Simulation summary

Compound, Space group, Method, Net moment [μB/atom]
Au3 Cu1 Te4, C2/m, r2SCAN+rVV10, 0.00